Computed values

Compound & Space group & Case & Method & Result \\
\hline
Ru$_{2}$PtNi & P3m1 & - & PW91 & density of states within about 0.2 eV of the Fermi level 1.332 states/eV per atom; mean Fermi velocity 3.165 10⁵ m/s \\
Cu$_{6}$InBi & Pmm2 & +3.6% (001) biaxial strain, out-of-plane dimension fixed & GGA-PBE & density of states within about 0.2 eV of the Fermi level 0.309 states/eV per atom; energy relative to the unstrained cell 22.47 meV/atom; mean in-plane stress, positive in tension 6.092 GPa \\
B27 titanium monosilicide & - & -0.5% [010] uniaxial strain & r²SCAN & density of states within about 0.2 eV of the Fermi level 0.282 states/eV per atom; energy relative to the unstrained cell 0.294 meV/atom; uniaxial stress, positive in tension -1.140 GPa \\
HgScF$_{4}$ & R$\bar{3}$m & - & GGA-PBE & density of states within about 0.2 eV of the Fermi level 0.152 states/eV per atom \\
NbNiAl$_{2}$ & I$\bar{4}$m2 & -1% [100] uniaxial strain & WC & density of states within about 0.2 eV of the Fermi level 0.866 states/eV per atom; mean Fermi velocity 2.863 10⁵ m/s \\
Pd3Ni5 & Pm & -2.4% biaxial strain in the (001) plane & AM05 & density of states within about 0.2 eV of the Fermi level 1.862 states/eV per atom; spin polarisation near the Fermi level -77.22 %; largest spin moment on one atom 0.744 μB \\
Sb$_{2}$AlP$_{2}$As & P3m1 & at the lattice parameters of In$_{2}$AlP$_{2}$As & GGA-PBE & density of states within about 0.2 eV of the Fermi level 0.398 states/eV per atom \\
θ-tantalum(III) nitride & P$\bar{6}$m2 & - & GGA-PBE & density of states within about 0.2 eV of the Fermi level 0.034 states/eV per atom \\
GaAlCO & P3m1 & +2.4% uniaxial strain along [0001] & PBE+D3(BJ) & density of states within about 0.2 eV of the Fermi level 0.089 states/eV per atom \\
HfMnB & P-62m & - & optB88-vdW & density of states within about 0.2 eV of the Fermi level 0.628 states/eV per atom; spin polarisation near the Fermi level -24.84 %; largest spin moment on one atom 1.523 μB \\
HfMoN$_{2}$ & Imm2 & - & r²SCAN & density of states within about 0.2 eV of the Fermi level 0.350 states/eV per atom \\
HfSeTe & P$\bar{6}$m2 & - & PBE+D3(BJ) & density of states within about 0.2 eV of the Fermi level 0.351 states/eV per atom \\